When solid Gd(C8H17N2)3 (C8H17N2 has SMILES CC[N-]C(C)=NC(C)(C)C) (molecular crystal, space group P21/c, 4 formula units per primitive cell) is calculated with PBE0-D4//rev-vdW-DF2 (remark: the same calculation in rev-vdW-DF2 missed its lab check on differences between like compounds), the vibrationless sublimation energy Δ_subE at 0 K is 124.7 kJ/mol, the subl. enthalpy (298 K, ΔE_static − 2RT approximation) is 119.8 kJ/mol and the D4 London dispersion contribution to the sublimation energy (no vibrations) is 153.2 kJ/mol.
When CH4 adsorbed on Al-terminated RuAl(100) precovered with 7.4 CH3 per nm² (1.07 nm² cell) is calculated with rev-vdW-DF2 (remark: this method missed its lab check on clean surfaces), the adsorption energy E_ads (negative = bound) is -0.12 eV and the ΔΔE_ads vs. clean surface (positive = weaker binding) is 0.00 eV.
We ran DFT-r2SCAN on Cu [Fm-3m, No. 225] (under a constant hydrostatic tension of 2 GPa, in tension along [111], other stresses relaxed, stress and strain counted from the hydrostatic state) (remark: past the first instability in r2SCAN) and found that its dilatation at 12.5% applied strain in tension is 7.9 %, its dilatation at 15% applied strain in tension is 9.7 %, its dilatation at 15.6% applied strain in tension is 10.1 %, its dilatation at 16.2% applied strain in tension is 10.6 %, its dilatation at 17.5% applied strain in tension is 11.5 % and its dilatation at 20% applied strain in tension is 13.4 %.
When Si_Ta at the unstable stacking fault along the 1/2[1-11] slip path on (110) in Ta [Im-3m, No. 229] is calculated with PBEsol on r2SCAN geometries (remark: not checked against measurements), the ΔE_seg (site adjacent to the fault plane, nearest position, negative = segregation favored) is -0.342 eV.
We ran RPBE ΔSCF on r2SCAN+rVV10 geometries on a surface Co atom (bonded to 7 Si, and to Cl of the adsorbate; 0.5 Å below the adsorbate-free surface's top heavy atom) beside reacted SiH2Cl2 (split into ClH2Si (on Co and Si) and Cl (on Co and Si)) on clean CoSi2(111) surface with Si–Co–Si trilayer termination (coverage 0.91 per nm²) (remark: its lab check passed, but had no case like this; other products may be lower) and found that its Co 2p3/2 binding energy shift relative to the substrate peak is -0.30 eV.
When intermetallic Li2Ga [Cmcm, No. 63] (r2SCAN structure, axes c < a < b) is calculated with HSE06 + Boltzmann transport with a constant mean free path (remark: the same calculation in r2SCAN missed its lab check; a component's sign depends on the scattering that is assumed), the ordinary RH (B ∥ a, B → 0, 295 K) is 3.06 ×10⁻¹⁰ m³/C, the low-field ordinary Hall constant at 295 K for a field applied along the b direction (positive if hole-like) is 1.12 ×10⁻¹⁰ m³/C, the 295 K low-field ordinary Hall coefficient (B along c, electrons negative, holes positive) is -0.216 ×10⁻¹⁰ m³/C and the 295 K ordinary Hall coeff. (low field, avg. over directions, − for electrons, + for holes) is 1.32 ×10⁻¹⁰ m³/C.
When the reaction Si-C + NH3 → Si-NH2 + H-C of one molecule with one Si-C bond in non-crystalline SiBCN with 8 atom % H (represented by Si28B24N54C8H10) (at one 1.77 Å bond picked for a low transition state and for a low product, with the attacked Si bonded to 2 N and 1 C, and the leaving C to 1 B and 2 Si at angles of 110° and 117° to the bond) is calculated with transition-state theory on r2SCAN+rVV10 (remark: not checked against measurements; the glass is a bond-switching model; this glass's gap and easiest reactions may be those of defects; may be several orders of magnitude too high; the attacked bond doesn't fully break; no tunnelling or back reaction), the intrinsic rate constant at 25 °C with the molecule in place at the bond (log10 of the value in s⁻¹) is -8.3 and the base-10 logarithm of the per-bond reaction rate in s⁻¹ under equilibrium with the gas phase (p = 1 bar, T = 25 °C) is -8.3.
We ran ωB97X-D3(BJ) on the gas-phase reaction SiCl3(CH2CH2CH3) + Si(OH)(CH3)(OSiH3)2 → Si(CH3)(OSiH3)2(OSiCl2(CH2CH2CH3)) + HCl (second reactant: a molecular model of a silanol beside a methyl; surface modeled: a low-k organosilicate) and found that its Si–Cl interatomic distance for the bond that reacts in the first reactant is 2.04 Å, its Mayer bond index for the Si-Cl bond that reacts in the first reactant is 1.20, its Hirshfeld charge q_Si in reactant 1 is 0.36 e, its separation between the H and O atoms of the second reactant's reacting bond is 0.96 Å and its Mayer bond order of the reacting H-O bond in the second reactant is 0.93.
When substitutional carbon on the oxygen site complexed with substitutional silicon on the hafnium site in monoclinic HfO2 (charge +1, spin 1/2, on the O site with 4 Hf at a mean 2.20 Å, about C1 symmetry, nucleus: O with 1 C at 1.44 Å and 3 Hf at 2.12 to 2.37 Å, 1.44 Å from the atom with the most spin) is calculated with DFT-HSE06 (remark: this charge is never the stable one), the isotropic hyperfine interaction with the oxygen-17 nucleus is -13.5 MHz, the electron–nuclear dipolar coupling constant T for ¹⁷O (A∥ = A_iso + 2T) is -19.0 MHz, the nuclear quadrupole coupling constant of ¹⁷O is -7.32 MHz, the asymmetry parameter of the electric-field-gradient (EFG) tensor is 0.35, the Voronoi atomic spin population ρ is 0.106 electrons and the s-projected spin magnetization within the atom's PAW sphere is 0.002 electrons.
When the gas-phase reaction GaH2(iPr) → GaH3 + propene is calculated with ωB97M-V//PBE0-D3(BJ) (remark: this method missed its lab check), the ΔH‡_298K for a single step is 133.8 kJ/mol, the Δ‡G (one step, 298 K, 1 bar) is 138 kJ/mol, the Δ‡G (one step, 500 K, 1 bar) is 140 kJ/mol and the Δ‡G (one step, 700 K, 1 bar) is 142 kJ/mol.
We ran ωB97X-D3(BJ) on gaseous Ru(CO)3 (name: tricarbonylruthenium) and found that its shortest centre–ligand Ru–C bond distance is 1.806 Å, its longest Ru–C distance from the central atom to a ligand is 1.925 Å, its minimum C-Ru-C angle is 88 ° and its largest C–Ru–C bond angle is 147 °.
When the gas-phase reaction As(OtBu)3 → As(OH)(OtBu)2 + Me2C=CH2 is calculated with transition-state theory on PBE0-D3(BJ) (remark: not checked against measurements), the log10 of the first-order rate coefficient at the high-pressure limit, in s⁻¹, at 200 °C is -9.2, the log10 of the first-order rate coefficient at the high-pressure limit, in s⁻¹, at 300 °C is -5.1 and the log10 of the first-order rate coefficient at the high-pressure limit, in s⁻¹, at 400 °C is -2.2.